Calculated properties

According to transition-state theory on optB88-vdW//r2SCAN+rVV10 (no better than guessing on published processes), the initial uptake of tetrakis(ethylmethylamido)hafnium with no inhibitor on Si(100)-(2×1), with one NH2 and one H on each dimer, and every NH2 on the same side of the row versus amorphous SiO2 with 4.1 OH per nm² (precursor at 10 Pa) (remark: r2SCAN+rVV10 missed its lab check on sticking probabilities; first steps on ideal surfaces, not a film's selectivity; one patch of a glass that a learned potential made; the slab has a lower form; this approach missed its lab check on selectivity; uptake on SiO2 may be too high) has a log10 of the uptake rate on nitrided Si over that on SiO2 (150 °C) of 0.0, a log10 of the uptake rate on nitrided Si over that on SiO2 (250 °C) of -0.8 and a log10 of the uptake rate on nitrided Si over that on SiO2 (350 °C) of -2.0.